Hg6SeSTe4 (C2) by DFT (PBEsol) (remark: doubtful: two programs disagree under PBEsol) → me* 0.31 m₀
ZnBe2MgSeS3 (Cm) by r2SCAN+D3(BJ)-ATM → me* 0.43 m₀
In4AlP5 (Imm2) by r2SCAN+D3(BJ) → me* 0.12 m₀
BeCd3Te3S (Cm) by r2SCAN+D3(BJ)-ATM → me* 0.14 m₀
NbGaO4 (F-43m) by DFT (PBEsol) (remark: doubtful) → me* 0.88 m₀
CdAg2SiS2Se2 (Fmm2) by SCAN → me* 0.16 m₀
As4O7 (P-1) by r2SCAN meta-GGA → me* 1.38 m₀
Nb2NaLiO6 (Pmm2) by DFT (PBEsol) → me* 0.46 m₀
LiInSnTe3Se (P1) by WC (remark: doubtful) → me* 0.12 m₀
RuNbAs (F-43m) by DFT (PBEsol) (remark: doubtful: the gap is so narrow that the bands may be inverted) → me* 0.28 m₀
RaSrSTe (R3m) by rSCAN → me* 0.42 m₀
K4SeSO6 (P3m1) by DFT-LDA → me* 1.91 m₀
CaSrSb2O4Cl2 (Amm2) by DFT (PBEsol) → me* 0.69 m₀
InSc3S6 (R3) by MS1 → me* 0.82 m₀
BiAlBa2O6 (Fm-3m) by r2SCAN meta-GGA (remark: doubtful: the gap is so narrow that the bands may be inverted) → me* 0.13 m₀
Al3Ga5TeSe7 (P3m1) by DFT-LDA → me* 0.13 m₀
CdPb6Se7 (I4/mmm) by r2SCAN+rVV10 → me* 0.19 m₀
Cd4As3P5 (P2) by GLLB-SC → me* 0.27 m₀
Co2P2SeS (P2_1) by r2SCAN+rVV10 (remark: doubtful) → me* 3.57 m₀
Zr3Si3N8 (R-3m) by GLLB-SC → me* 0.58 m₀
SiZr2TiO8 (Cmm2) by vdW-DF-cx (remark: doubtful) → me* 1.63 m₀
Zn3Ca2Se4Te (R3m) by DFT (PBEsol) → me* 0.14 m₀
BaCa3S4 (Cmmm) by HSE06 hybrid DFT (remark: doubtful) → me* 0.42 m₀
Al3As2Sb (I-4m2) by mTASK (remark: doubtful) → me* 0.34 m₀
Mg2HgS2Se (R3m) by DFT-LDA → me* 0.09 m₀
Ga4S4TeSe (Imm2) by DFT-LDA (remark: doubtful) → me* 0.43 m₀
BeSnSeTe (P6_3mc) by rVV10 → me* 0.44 m₀
ordered CuBr0.5I0.5 (P4_2cm) by PBEsol+D3(BJ) → me* 0.39 m₀
ordered AlP0.6Sb0.4 (R3m) by HSE06 hybrid DFT → me* 0.35 m₀
TaGaBa2O6 (Fm-3m) by TASK (remark: doubtful) → me* 1.32 m₀
LiSiNO (Pmmn) by HSE06 hybrid DFT → me* 0.51 m₀
RhLiS2 (P-3m1) by HLE17 (remark: doubtful) → me* 0.46 m₀